Simulation summary

[r²SCAN+rVV10] amorphous Al40Si40Ca20 oxide (remark: a learned potential made the glass): density ρ = 2.71 g/cm3
[r²SCAN+rVV10] amorphous aluminum lanthanum titanium oxide (Al₀.₇₆La₀.₁₆Ti₀.₀₈O₁.₅₄) (remark: a learned potential made the glass; this method failed its lab check; its conductivities tend to be low): Allen–Feldman (AF) thermal conductivity at T = 300 K = 1.14 W/(m K), thermal diffusivity α at 300 K = 0.481 mm²/s